InGaZnO$_{4}$ (amorphous), O atom (bonded to 1 In, 1 Ga and 2 Zn at 1.90 to 2.19 Å), defect-free, quenched sample 1
functional: LAK on r²SCAN geometries
remark: such values missed their lab check; a learned potential made the glass
¹⁷O quadrupolar coupling constant C_Q: 2.25 MHz